Formula & Space group & Method & Elastic tensor component C44 [GPa] & Hill-averaged Poisson ratio & vL (polycrystal) [km/s] & Transverse wave speed cT in a polycrystalline solid [km/s] & Elastic-constant Debye temperature TD [K] \\
\hline
C4Hf5O & R-3m & MACE-MPA-0 (machine-learned potential) & 150.2 & 0.229 & 5.998 & 3.558 & 506.4 \\
In2O6PbZr & R3 & SevenNet-l3i5+D3(BJ) (machine-learned potential) & 39.78 & 0.347 & 5.007 & 2.424 & 335.9 \\